Within MACE-MPA-0 (machine-learned potential), TiAu6Sn (space group C2/m, no. 12) (remark: doubtful: it relaxed to a cell whose proportions differ from the given one's by over 8%) is found to have a V/N of 18.7 Å^3/atom.
Within HSE06 hybrid DFT, FeGeOS (space group P4/nmm, no. 129) is found to have a total magnetic moment per atom of 1.00 Bohr magnetons per atom.
Within HSE06 hybrid DFT, lead zirconium oxide (space group R-3c, no. 167) is found to have a calculated band gap E_g of 3.80 eV.
Within DFT (PBEsol), CsCrTe2 (space group R3m, no. 160) (-1% equibiaxial strain in (0001)) is found to have an a of 4.085 Å, a lattice constant c of 25.46 Å, a theoretical density of 5.960 g/cc, an average nearest-neighbour interatomic distance of 2.974 Å, a shortest Te–neighbor distance in the first coordination shell of 2.737 Å and a longest Te bond length in the first coordination shell of 2.745 Å.
Ca3CuN2O (space group P4/mmm, no. 123) was studied in SevenNet-l3i5 (machine-learned potential) (remark: without LO-TO splitting), where its ω_max(Γ) equals 672 cm-1.
Sr6SnSiNF (space group F-43m, no. 216) was studied in vdW-DF3-opt1, where its formation energy per atom equals -1.21 eV per atom.
Within r2SCAN meta-GGA, Rb2I3BrF2 (space group Cmcm, no. 63) (Amm2 ordering, 50% unlike pairs) is found to have a V/N of 34.3 Å^3/atom.
Within r2SCAN meta-GGA, Ba2YAuO6 (space group P4/mmm) (P4/mmm order with 33% unlike pairs) is found to have a theoretical density of 7.064 g/cc and an average nearest-neighbour interatomic distance of 2.248 Å.
KNaMgCdBi2 (space group Pmm2, no. 25) was studied in r2SCAN meta-GGA, where its formation energy per atom equals -0.48 eV per atom.
GeSnS2Te2 (space group P-3m1) was studied in r²SCAN+D3(BJ), where its electronic density of states near the Fermi level (within about 0.2 eV) equals 0.337 states/eV per atom.
C12H4N4S3 (space group Pna21) (at 1.5 GPa) was studied in MACE-MPA-0+D3(BJ) (machine-learned potential) (remark: without LO-TO splitting), where its ω_max(Γ) equals 3147 cm-1.
Within RPA@r²SCAN, cubic strontium dichloride is found to have a relative total energy (P63/mmc phase taken as zero) of -166.6 meV/atom.
Sc4MoIr3 (space group I4/mmm, no. 139) was studied in HSE06 hybrid DFT, where its electronic density of states near the Fermi level (within about 0.2 eV) equals 0.412 states/eV per atom.
Within DFT-LDA, full-Heusler HfNi2Sn (space group Fm-3m, no. 225) is found to have an electronic density of states near the Fermi level (within about 0.2 eV) of 0.507 states/eV per atom, an average band velocity magnitude at E_F of 4.085 10⁵ m/s, an arithmetic mean of the Voigt and Reuss shear moduli of 56.80 GPa, an E_VRH of 154.6 GPa, an elastic constant C11 of 226.2 GPa and an elastic constant C12 of 164.8 GPa.
trinickel silicide (space group Fm-3m, no. 225) was studied in r2SCAN meta-GGA, where its formation energy per atom equals -0.35 eV per atom. As measured, Ni3Si (Pm-3m) has a formation enthalpy of -149 kJ/mol (298 K).
Within sX-LDA, Na5InF8 (space group I-4, no. 82) is found to have a calculated band gap E_g of 6.90 eV.